formula & symmetry & method & result \\
\hline
Mo$_2$Fe$_3$Ge & R$\bar{3}$m, #166 & r²SCAN & electrons per atom (filled shells, Mo 4d) 5.4; band centre from the Fermi level (filled shells, Mo 4d) -2.51 eV; electrons per atom (filled shells, Fe 3d) 6.7; band centre from the Fermi level (filled shells, Fe 3d) -2.89 eV; electrons per atom (filled shells, Ge 4s) 1.3; band centre from the Fermi level (filled shells, Ge 4s) -10.33 eV \\
BaTb$_2$O$_4$ & Pnma, #62 & r²SCAN & electrons per atom (filled shells, Ba 5p) 5.9; band centre from the valence band top (filled shells, Ba 5p) -10.68 eV; electrons per atom (filled shells, Tb 5d) 1.3; band centre from the valence band top (filled shells, Tb 5d) -1.89 eV; electrons per atom (filled shells, O 2p) 5.0; band centre from the valence band top (filled shells, O 2p) -1.29 eV \\
La$_6$As$_2$SeS$_3$ & C2/m, #12 & r2SCAN+rVV10 & electrons per atom (filled shells, La 5d) 2.0; electrons per atom (filled shells, La 4f) 0.2; band centre from the Fermi level (filled shells, La 4f) -2.41 eV; electrons per atom (filled shells, As 4s) 1.4; band centre from the Fermi level (filled shells, As 4s) -10.58 eV; electrons per atom (filled shells, As 4p) 3.7 \\
Y$_2$Ni$_3$PdGa$_4$ & P$\bar{4}$m2, #115 & r²SCAN & electrons per atom (filled shells, Y 4d) 2.0; band centre from the Fermi level (filled shells, Y 4d) -2.52 eV; electrons per atom (filled shells, Ni 3d) 8.9; band centre from the Fermi level (filled shells, Ni 3d) -1.87 eV; electrons per atom (filled shells, Pd 4d) 9.2; band centre from the Fermi level (filled shells, Pd 4d) -3.71 eV \\
La$_3$AlGe$_2$ & Pnma, #62 & r²SCAN & electrons per atom (filled shells, La 5d) 2.1; band centre from the Fermi level (filled shells, La 5d) -1.59 eV; electrons per atom (filled shells, La 4f) 0.1; band centre from the Fermi level (filled shells, La 4f) -1.33 eV; electrons per atom (filled shells, Al 3p) 2.0; band centre from the Fermi level (filled shells, Al 3p) -2.90 eV \\
Y$_2$Cu$_4$InGa$_3$ & P$\bar{4}$m2, #115 & r²SCAN & electrons per atom (filled shells, In 5p) 2.4; band centre from the Fermi level (filled shells, In 5p) -3.24 eV; electrons per atom (filled shells, Ga 4s) 1.2; band centre from the Fermi level (filled shells, Ga 4s) -6.65 eV; electrons per atom (filled shells, Ga 4p) 2.6; band centre from the Fermi level (filled shells, Ga 4p) -2.69 eV \\
TiVIr$_2$ & Cmcm, #63 & r²SCAN & electrons per atom (filled shells, Ti 3d) 2.8; band centre from the Fermi level (filled shells, Ti 3d) -2.81 eV; electrons per atom (filled shells, V 3d) 3.9; band centre from the Fermi level (filled shells, V 3d) -1.95 eV; electrons per atom (filled shells, Ir 5d) 7.9; band centre from the Fermi level (filled shells, Ir 5d) -3.38 eV \\
Sc3MnGa2 & Cmmm & r²SCAN & electrons per atom (filled shells, Ga 4p) 2.6; band centre from the Fermi level (filled shells, Ga 4p) -2.32 eV \\
CoNiPd$_2$As$_2$ & Ibam, #72 & r²SCAN & electrons per atom (filled shells, Co 3d) 8.0; band centre from the Fermi level (filled shells, Co 3d) -2.20 eV; electrons per atom (filled shells, Ni 3d) 8.9; band centre from the Fermi level (filled shells, Ni 3d) -2.59 eV; electrons per atom (filled shells, Pd 4d) 9.2; band centre from the Fermi level (filled shells, Pd 4d) -3.51 eV \\
CuC$_2$O$_2$N$_2$H$_{10}$Cl$_2$ & P$\bar{1}$, #2 & r2SCAN+rVV10 & electrons per atom (filled shells, N 2p) 3.5; band centre from the valence band top (filled shells, N 2p) -6.33 eV; electrons per atom (filled shells, H 1s) 0.5; band centre from the valence band top (filled shells, H 1s) -5.64 eV; electrons per atom (filled shells, Cu 3d) 9.3; band centre from the valence band top (filled shells, Cu 3d) -2.13 eV \\
Ba2MgBiSb & Cmc21 & r2SCAN+rVV10 & electrons per atom (filled shells, Ba 5p) 6.0; band centre from the valence band top (filled shells, Ba 5p) -13.46 eV; electrons per atom (filled shells, Bi 6s) 1.8; band centre from the valence band top (filled shells, Bi 6s) -9.79 eV; electrons per atom (filled shells, Bi 6p) 4.9; band centre from the valence band top (filled shells, Bi 6p) -1.20 eV \\
GdIrSi3 & I4mm & r²SCAN & electrons per atom (filled shells, Si 3p) 2.7; band centre from the Fermi level (filled shells, Si 3p) -4.42 eV \\
NaPbVF6 & P-31c & r2SCAN+U & electrons per atom (filled shells, F 2p) 5.6; band centre from the valence band top (filled shells, F 2p) -4.72 eV \\
C$_9$H$_5$ClN$_2$OS & P$\bar{1}$, #2 & r2SCAN+rVV10 & electrons per atom (filled shells, C 2p) 2.6; band centre from the valence band top (filled shells, C 2p) -5.36 eV; electrons per atom (filled shells, H 1s) 0.6; band centre from the valence band top (filled shells, H 1s) -6.13 eV; electrons per atom (filled shells, O 2p) 4.2; band centre from the valence band top (filled shells, O 2p) -6.10 eV \\
CoPtBe$_2$ & Fm$\bar{3}$m, #225 & r²SCAN & electrons per atom (filled shells, Co 3d) 7.8; band centre from the Fermi level (filled shells, Co 3d) -1.78 eV; electrons per atom (filled shells, Pt 5d) 8.8; band centre from the Fermi level (filled shells, Pt 5d) -4.57 eV \\
Cs$_2$HgNbCl$_6$ & C2/m, #12 & r2SCAN+rVV10 & electrons per atom (filled shells, Cs 5p) 6.0; band centre from the valence band top (filled shells, Cs 5p) -8.54 eV; electrons per atom (filled shells, Hg 5d) 10; band centre from the valence band top (filled shells, Hg 5d) -5.35 eV; electrons per atom (filled shells, Nb 4d) 3.5; electrons per atom (filled shells, Cl 3p) 5.5 \\